[vdW-DF] NbWSe4 in P-6m2: density of states within about 0.2 eV of the Fermi energy = 0.514 states/eV per atom
[GGA-PBE] δ-Ni2Al3 in P-3m1, no. 164, uniaxial strain ∥ [0001]: -0.8%: mean transverse strain ε_trans = 0.141 %